Calculated properties

Formula, Symmetry, Case, Theory, Remark, Result
As1 Mn3, Cmcm, "neutral As-site vacancy, As-rich", r2SCAN meta-GGA, -, unrelaxed defect formation energy 3.25 eV; change in net magnetic moment 2.2 μB
chalcopyrite BeGeN2, -, "(110) face, terminated by BeGeN2 over BeGeN2, from the bulk band edges", r2SCAN meta-GGA, -, electron affinity χ 2.8 eV
Al3 Ga1 N4, P-43m, H at an interstitial site, DD-RSH-CAM, -, (+/−) transition level above the valence band 3.68 eV; (+/−) transition level below the conduction band 1.81 eV
As2 Ge3 Se6, R-3m, "As-site vacancy, in the growth that favours it most", r2SCAN+rVV10 with HSE06 band edges, "Its formation energy is below zero at every Fermi level, so either the crystal takes up this defect in bulk, or a competing phase that would limit it isn't listed", charge-state 0 formation energy (EF at the VB maximum) -1.06 eV; charge-state -1 formation energy (EF at the VB maximum) -1.06 eV; charge-state -2 formation energy (EF at the VB maximum) -1.05 eV; charge-state -3 formation energy (EF at the VB maximum) -1.04 eV
CuWO3F2, P21/m, "(10-1) surface, ending in 2 F over W", r2SCAN meta-GGA, -, height of occupied surface states above the valence-band maximum (VBM) 0.15 eV; unoccupied surface-state position below the conduction band edge 0.63 eV; average surface stress (fxx + fyy)/2 (positive in tension) 0.8 N/m
Ga1 N5 Sr6, P63/mcm, "(10-11) face, terminated by half a layer of GaN over Sr", r2SCAN meta-GGA, -, displacement of surface gallium atoms away from the middle of the slab -0.33 Å; displacement of surface nitrogen atoms away from the middle of the slab -0.22 Å
sulvanite Cu3NbTe4, P-43m, "Cu self-interstitial, in the growth that favours it most", r2SCAN+rVV10 with HSE06 band edges, -, midgap formation energy 0.71 eV
tetragonal perovskite strontium hafnium oxide, -, Hf-site vacancy, r2SCAN with HSE06 band edges, "The perfect crystal gains by a distortion that a defect or a carrier set off in another calculation, so it is probably unstable at 0 K, and these numbers are for the undistorted form", (0/4−) transition level above the valence band 1.63 eV; (0/4−) transition level below the conduction band 4.10 eV
Ta1 Zn2, P63/mmc, "interstitial Zn (Zn_i) diffusion, path: the easiest", r2SCAN on a learned potential's paths, -, Em 0.14 eV
Ir1 O6 Ru1 Sr2, R-3, "(10-11) face, terminated by half a layer of Ru over O", r2SCAN meta-GGA, -, displacement of surface ruthenium atoms away from the middle of the slab -0.70 Å
Cd2 S1 Se2 Zn1, Cmc21, Al incorporated on the Zn sublattice, r2SCAN+rVV10 with HSE06 band edges, -, (+/0) donor level above the valence band 2.00 eV; donor ionization energy (+/0) 0.02 eV
CuxAg1−xInTe2 (x = 0.9), I-42d, random-alloy phase, r2SCAN+rVV10, -, average Cu–Te nearest-neighbor distance 2.57 Å; average Ag–Te nearest-neighbor distance 2.74 Å
Rb2CuTaSe4, Fddd, "Rb vacancy, in the growth that favours it most", r2SCAN+rVV10 with HSE06 band edges, further charges may be stable, midgap formation energy 0.17 eV
ferroelectric barium aluminum oxide, -, "(10-11) face, terminated by O over 2 O, from the bulk band edges", r2SCAN meta-GGA, -, IP 6.2 eV
Ag1 Ba1 F1 S1, P4/nmm, O incorporated on the F sublattice, r2SCAN with HSE06 band edges, further charges may be stable, unpaired electron number in the q = 0 state 1; unpaired electron number in the q = -1 state 0.00
Ca1 Ge1 Mg1, Pnma, "H at an interstitial site, in the growth that favours it most", r2SCAN with HSE06 band edges, -, charge-state +1 formation energy (EF at the VB maximum) 1.24 eV; charge-state 0 formation energy (EF at the VB maximum) 0.87 eV; charge-state -1 formation energy (EF at the VB maximum) 0.87 eV
Bi3 O6 Sc1, R-3, O self-interstitial, r2SCAN with HSE06 band edges, further charges may be stable, (0/2−) transition level above the valence band 1.08 eV; (0/2−) transition level below the conduction band 2.38 eV
Mo1 O6 Te1 Zn1, P21212, "neutral Te-site vacancy, Te-rich", r2SCAN+rVV10, -, unrelaxed defect formation energy 10.39 eV; change in net magnetic moment 2 μB
Bi1 Gd1 O4, P21/c, "(001) face, terminated by O over GdO, from the bulk band edges", r2SCAN meta-GGA, -, IP 6.5 eV
half-Heusler ScAuSn, -, "Ba incorporated on the Au sublattice, in the growth that favours it most", r2SCAN with HSE06 band edges, -, midgap formation energy 6.41 eV
Ga1 Mg2 N4 P1, Pmn21, antisite Mg on the Ga sublattice, r2SCAN with HSE06 band edges, further charges may be stable, unpaired electron number in the q = 0 state 1; unpaired electron number in the q = -1 state 0.00
B2 Mn1 O6 Sn1, R-3, "(01-12) face, terminated by half a layer of O over half a layer of B2O2, half a layer of O and MnSn", r2SCAN+U, -, site-projected magnetic moment of the outermost Mn atoms 4.24 μB
β-trisilicon tetranitride, -, N-site vacancy adjacent to Ge incorporated on the Si sublattice, PBE0, -, (3+/+) transition level above the valence band 0.54 eV; (+/0) donor level above the valence band 3.09 eV; acceptor ionization energy (0/−) 3.35 eV; (−/2−) double acceptor level above the valence band 5.14 eV; (2−/3−) triple acceptor level above the valence band 5.16 eV
Ba1 Ge3, P63/mmc, "(10-10) face, terminated by Ba over Ge", r2SCAN meta-GGA, -, surface energy γ 0.5 J m-2
GaSe1−xSx (x = 0.896), P63/mmc, random-alloy phase, r2SCAN+rVV10, -, alloy mixing energy E_mix 1.9 meV atom⁻¹; alloy interaction parameter 0.042 eV per shared site; theoretical density 4.04 g/cm³; excess volume relative to Vegard's law 0.2 %
delafossite AgRhO2, R-3m, interstitial O, r2SCAN with HSE06 band edges, -, unpaired electron number in the q = 0 state 0.00; unpaired electron number in the q = -1 state 1
C36 HfZn2, -, "(10-10) face, terminated by 2 Zn over Hf2Zn3", r2SCAN meta-GGA, -, work function Φ 4.2 eV
Ti5AlSb2, I4/mcm, "(110) surface, ending in 2 Ti over Sb", r2SCAN meta-GGA, -, work function Φ 3.8 eV
ε-molybdic anhydride, -, Ni incorporated on the Mo sublattice, HSE06 hybrid DFT, -, "zero-phonon line for electron capture in charge state 0 1.80 eV; reorganization energy for electron capture by the q = 0 defect 1.35 eV; average vibrational quantum for electron capture by a centre of charge 0 79 meV; lower limit of the Huang-Rhys parameter for electron capture at q = 0 17.1; classical NMP barrier (e⁻ capture, initial charge state 0) 0.04 eV"
carbon (C), Fd-3m, substitutional Ge adjacent to substitutional Be, r2SCAN meta-GGA, -, acceptor ionization energy (0/−) 3.07 eV; (−/2−) double acceptor level above the valence band 3.78 eV
Cr1 O4 Sn1, P21/c, -, r2SCAN meta-GGA, -, enthalpy of formation -2.0 eV per atom
anorthite (CaAl2Si2O8), P-1, "La on Ca's site, site 2i at 0.19 0.08 0.08", r2SCAN with HSE06 band edges, further charges may be stable, unpaired electron number in the q = +1 state 0.00; unpaired electron number in the q = 0 state 1